Computed values

When the (101) surface plane of tetragonal LiYS2 in I41/amd (9.7 Å slab) is calculated with HSE06, the calculated minimum vertical band gap is 3.520 eV.

We ran LDA on the (110) surface plane of cubic MgZrPd2 in Fm-3m (11.4 Å slab) and found that its density of states within about 0.2 eV of the Fermi energy is 0.740 states/eV per atom.

When the (100) surface of Zr2MoGe2 in P4/mbm (6.8 Å film) is calculated with r²SCAN, the specific surface energy is 2.37 J/m².

We ran PBEsol on Pt2PdIn4 in R-3m and found that its single-crystal elastic constant C33 is 158.7 GPa, its single-crystal elastic constant C44 is 47.63 GPa and its νH is 0.424.

When monoclinic CaPb2SnS4 in P2/m is calculated with mBEEF (remark: doubtful), the electron band mass is 0.16 m_e.

When the (110) surface plane of tetragonal BeSnSb2 in I-42d (10.7 Å slab) is calculated with rev-vdW-DF2 (remark: doubtful), the work function φ is 4.72 eV.

We ran r2SCAN-L on neutral antisite boron on the nickel sublattice in rhombohedral Mg2Ni3B in R-3m (24-site supercell) and found that its density of states within about 0.4 eV of the Fermi energy is 0.413 states/eV per atom.

When the (101) surface plane of tetragonal Zr5AgIn4 in P4/mmm (9.2 Å slab) is calculated with PBEsol, the work function φ is 3.81 eV.